When ZrMo2SiC4(11-20) surface [P3m1] (film 8.5 angstroms in thickness) is calculated with r²SCAN+rVV10, the computed band gap is 0.00 eV.
We ran WC on a (010) surface slab of PtNi2 (thickness t ≈ 11 Å) and found that its net moment is 0.60 μB per atom.
When Bi2SSe2 [Pnma] is calculated with HSEsol, the computed band gap is 1.57 eV.
We ran AM05 on the (100) surface of Rb2PdH4 [P42/mnm] (11.6 Å film) and found that its ionization potential is 4.13 eV.
When HfSn3O8 [Immm] is calculated with DFT-PBEsol, the lattice constant a is 6.430 Å, the lattice constant b is 6.759 Å and the lattice constant c is 6.785 Å.
We ran DFT-HSE06 on a (110) surface slab of CaScAu4 (thickness of about 10 Å, with substitution of the outermost Au by Pd) and found that its computed band gap is 0.00 eV.
When Sr substituting for K in KAs2 [C2/m] (1 in 12) is calculated with DFT-r2SCAN, the lattice constant a is 13.01 Å, the lattice constant b is 3.714 Å, the lattice constant c is 8.893 Å, the mean distance from the doped site to its 10 nearest neighbours is 3.487 Å and the change in volume per atom is -0.405 %.
We ran DFT-HSE06 on NbW2AlN4 [Pm] and found that its density of states within about 0.4 eV of the Fermi level is 0.229 states/eV per atom.
We ran DFT-HSE06 on a neutral O vacancy (next to 1 As and 1 Fe) in H2CuFe2As2O10 [P-1] (34-atom cell) (remark: not the ground state; doubtful) and found that its computed widest gap near the Fermi level is 2.216 eV, its computed gap between filled and empty levels is 2.216 eV, its net spin moment of the cell is 18 μB and its largest spin moment on one atom is 4.263 μB.
When a neutral Mg monovacancy (site 2 of 4) in Mg8YZn4 [C2/m] (52-site supercell, all Δμ = 0 relative to the elemental phases) is calculated with PET-OMat-S (machine-learned potential), the defect formation energy is 0.87 eV.
We ran vdW-DF2 on MgHf5N6(010) surface [C2/m] (film 9.5 angstroms in thickness) and found that its work function is 3.33 eV.
We ran DFT-r2SCAN on Y3PdAg2(11-20) surface [P-3m1] (film 7.5 angstroms in thickness) and found that its mean distance to the nearest neighbour is 2.973 Å, its distance between the film's outermost nuclei is 5.117 Å and its shortest distance between two atoms is 2.824 Å.
We ran DFT-HSE06 on CdHgSeTe(11-20) surface [R3m] (film 8.9 angstroms in thickness) and found that its ionization potential is 5.79 eV.
We ran DD-PBE0 on ordered Mg0.375Cd0.625Te [Pm] and found that its computed widest gap near the Fermi level is 1.921 eV and its computed gap between filled and empty levels is 1.921 eV.
When Fe substituting for Ge in GeCu2O4 [C2/c] (1 of 4 replaced) is calculated with DFT-PBEsol (remark: doubtful: the cell isn't fully relaxed), the net spin moment of the cell is 0.000 μB and the largest spin moment on one atom is 2.176 μB.
We ran DFT-r2SCAN on LTO La2CuO4 and found that its density of states within about 0.4 eV of the Fermi level is 0.139 states/eV per atom.
When Y3Cu2(110) surface [Cmmm] (film 12.7 angstroms in thickness) is calculated with DFT-PBEsol, the work function is 3.27 eV.
We ran PET-OMat-S+D3(BJ) (machine-learned potential) on Hf4ZrS4Se6 [Cm] (remark: without LO-TO splitting) and found that its top optical phonon is 309 cm⁻¹.
When La substituting for Ta in C40 TaSi2 (1 of 18 replaced) is calculated with vdW-DF-cx, the density of states within about 0.4 eV of the Fermi level is 0.296 states/eV per atom.
When SrTa2O6 [C2/m] is calculated with DFT-PBEsol, the bulk modulus is 100 GPa.
We ran DFT-r2SCAN on Y2V2O7(110) surface [C2/m] (film 5.3 angstroms in thickness) and found that its work function is 3.45 eV.
We ran r²SCAN+D4 on ordered BaS0.25Se0.75 [Pmmm] and found that its computed widest gap near the Fermi level is 2.395 eV and its computed gap between filled and empty levels is 2.395 eV.
We ran r²SCAN+rVV10 on CoCu5Al(11-20) surface [R3m] (film 3.8 angstroms in thickness) and found that its work function is 4.56 eV.
When Al substituting for Si in BeSiSb2 [I-42d] (1 of 8 replaced) is calculated with DFT-HSE06, the computed widest gap near the Fermi level is 0.841 eV and the computed gap between filled and empty levels is 0.000 eV.
When MgHf2O5(001) surface [Cmcm] (film 5.2 angstroms in thickness) is calculated with optB88-vdW, the electron affinity is 2.11 eV.
We ran DFT-r2SCAN on Ir4Pt2AlCo5 [I4/mmm] (remark: doubtful) and found that its volume is 13.2 Å³ per atom.
When LaGaAl3(100) surface [I4mm] (film 4.3 angstroms in thickness) is calculated with DFT-r2SCAN, the mean distance to the nearest neighbour is 2.761 Å, the distance between the film's outermost nuclei is 2.398 Å and the shortest distance between two atoms is 2.620 Å.
We ran r²SCAN+SOC on W substituting for Al in Nb2AlC MAX phase [P63/mmc] (1 in 8) and found that its density of states within about 0.4 eV of the Fermi level is 0.398 states/eV per atom.
We ran PET-OMat-S+D3(BJ) (machine-learned potential) on CaBe2N2 [I4/mcm] and found that its energy of formation is -1.23 eV per atom.
When a neutral La monovacancy (10-fold site) in La3Pt2 [R-3] (in the lanthanum-rich limit, using a cell of 30 atoms) is calculated with MACE-MPA-0 (machine-learned potential) (remark: doubtful: a label or description may not fit the structure that was computed), the defect formation energy is 0.69 eV.
When TaPt2(110) surface [I4/mmm] (film 4.8 angstroms in thickness) is calculated with AM05, the density of states within about 0.2 eV of the Fermi level is 0.666 states/eV per atom.
When CdZn3Se2Te2 [R3m] is calculated with DFT-HSE06, the volume is 27.5 Å³ per atom.